Calculated properties

HSE06 on r²SCAN geometries predicts that an O atom (bonded to 3 In and 1 Ga; 2.78 Å from the defect) at an O vacancy (charge 0; the missing O was bonded to 2 In, 1 Ga and 1 Zn; nearest metals In at 2.3 Å, In at 2.4 Å, Zn at 2.5 Å, Ga at 3.0 Å and Zn at 3.2 Å) in amorphous In-Ga-Zn oxide (In:Ga:Zn = 2:1:3) (remark: such values missed their lab check; a learned potential made the glass) has a ¹⁷O NMR quadrupolar coupling parameter C_Q of 3.84 MHz.

transition-state theory on RPBE//r²SCAN+rVV10 gives the reaction O-TaCl4* + H2O → O-TaCl3(OH)* + HCl (co-reactant's ligand exchange; following O-H* + TaCl5 → O-TaCl4* + HCl; the grafted Ta is bonded to two O of the surface; one surface proton has also moved) on hydroxylated hexagonal-phase La₂O₃ (0001) (OH coverage = 10.0 nm⁻²) (1.20 nm² surface cell) (remark: r2SCAN+rVV10 missed its lab check on barriers; a lower path may exist; the saddle may be that of another motion; this method's largest rise lies between other states) a log10(k/s⁻¹) from the adsorbed state at 100 °C of 8.4, a log10(k/s⁻¹) from the adsorbed state at 200 °C of 9.6, a log10(k/s⁻¹) from the adsorbed state at 300 °C of 10.3 and a log10(k/s⁻¹) from the adsorbed state at 400 °C of 10.9.

transition-state theory on rev-vdW-DF2 with r²SCAN+rVV10's prefactor predicts that a single Ge adatom on a MoTe₂ monolayer (remark: the same calculation in r2SCAN+rVV10 missed its lab check on barriers; functionals disagree on its spin) has a hopping rate per path in the easiest direction at 25 °C of 9.8e+09 s⁻¹.

r²SCAN gives tin substituting for iridium in IrSi (#62) (chemical-potential range limited by precipitation of the pure elements or by vacancies forming spontaneously, without other compounds as competing phases) (remark: not checked against measurements) a dissolution energy of Sn from bulk Sn (Ir-rich) of 2.21 eV and a dissolution energy of Sn from bulk Sn (Si-rich) of 0.75 eV.

r²SCAN gives Ru substituted on the Al sublattice at the Al-terminated θ-CuAl₂(001) ‖ O-terminated α-quartz SiO₂(0001) coincidence interface (one solute atom per 1.08 nm², with SiO₂ strained 3.5% and -0.4% to fit a 3:5 surface-cell match at 15° rotation) (remark: not checked against measurements; an idealized interface, with no sites tried inside the SiO2; the partner has distorted; a lower, rearranged form isn't counted; may depend strongly on the coverage; the solute relaxes over 1 Å off that site) a segregation energy at the most stable site, relative to a substitutional site in bulk CuAl₂ (negative = favorable segregation) of -0.74 eV.

HSE06 gives a vacancy on the gallium sublattice paired with fluorine substituting for oxygen in beta-Ga₂O₃ (#12) (Ga site with 4 O neighbours at a mean 1.84 Å and O site with 3 Ga neighbours at a mean 1.91 Å, magnetic moment 3 μ_B at q = +1 and 2 μ_B at q = 0, metastable configuration at q = +1) (remark: such values missed their lab check) an effective harmonic phonon energy of the q = +1 potential energy curve in the +1/0 configuration coordinate diagram of 33 meV, a Franck–Condon relaxation energy in charge state 0 after a vertical transition from charge state +1 of 1.33 eV, a SHR in charge state 0, from the geometry of charge state +1 of 32 and an effective harmonic phonon energy of the q = 0 potential energy curve in the +1/0 configuration coordinate diagram of 36 meV.

r²SCAN gives an SnS-type monolayer of PbSnTe2 (Sn and Te above, Pb and Te below) (in a form with no polar shift, on the polar form's lattice) (remark: not checked against measurements) an energy referenced to the polar state of 14.72 meV per 4-atom cell.

r²SCAN+rVV10 gives Ce:HfO₂ in the antipolar Pbca phase, 12.5 cation% Ce (lattice-matched to the polar phase's (111) plane under -2% biaxial strain, own minimum-energy orientation, cation disorder from a single Hf₂₈Ce₄O₆₄ SQS) (remark: not checked against measurements) a theoretical band gap (counting any defect levels) of 2.50 eV.

rev-vdW-DF2//r²SCAN+rVV10 gives the removal of one surface atom as CoBr3(g) on initially bare CoSi2(111), ending in a Si-Co-Si trilayer, after adsorbing 16.4 Br per nm² (1.10 nm² cell) (remark: not checked against measurements; a rebuilt layer, which a real surface needn't reach; an upper bound; its electronic state is in doubt; r2SCAN+rVV10's magnetism here may be an artefact) a removal energy at the easiest site found, with any ligands taken from the surface of 5.21 eV.

r²SCAN+rVV10 predicts that ZrO₂ + 3.12 at.% Si + 3.12 at.% Sn (cation basis), orthorhombic Pbca, antipolar (cell and ions relaxed to zero stress, single Zr₃₀SiSnO₆₄ SQS cell) has an average Bader charge of Si of 3.27 e, an average Bader charge of Zr of 2.69 e, an average Bader charge of Sn of 2.60 e and an average Bader charge of O of -1.35 e.

HSE06 ΔSCF predicts that a Zr atom (bonded to 6 O at 2.08 to 2.45 Å and 1 F at 2.16 Å; bonded to the added F; 1.8 Å into the orthorhombic Hf0.5Zr0.5O2 from the interface) at an O vacancy with added F (charge -1; 0.7 Å into the orthorhombic Hf0.5Zr0.5O2 from the interface) in a stack of orthorhombic Hf₀.₅Zr₀.₅O₂(100)/amorphous SiO₂ stack (remark: atoms' shifts narrowly missed their lab check; one small model of the interface; the alloy is an ordered stand-in) has a ΔEB(Zr 3d) relative to the same atom in the defect-free system of -2.19 eV.

PBEsol gives NbAl₃ (#139) (D0₂₂, ideal tension in [001], relaxed transverse and shear stresses) a tensile Cauchy stress σ at a strain of 1% of 2.65 GPa, a tensile Cauchy stress σ at a strain of 2.5% of 6.43 GPa, a tensile Cauchy stress σ at a strain of 5% of 12.2 GPa, a tensile Cauchy stress σ at a strain of 7.5% of 17.2 GPa, a tensile Cauchy stress σ at a strain of 10% of 21.4 GPa and a tensile Cauchy stress σ at a strain of 12.5% of 24.8 GPa.